diamond cubic elemental silicon, carbon at an interstitial site (Cᵢ), charge +1, spin 1/2, about C2v symmetry, nucleus: Si with 4 Si at 2.34 to 2.36 Å, 5.32 Å from the atom with the most spin, mean of 4 alike
functional: DD-PBE0 on HSE06 geometries
remark: the isotropic part lacks core polarization
Fermi-contact hyperfine coupling a for silicon-29: -7.43 MHz
axial spin-dipolar term b of the ²⁹Si A-tensor (A∥ = a_iso + 2b): -1.42 MHz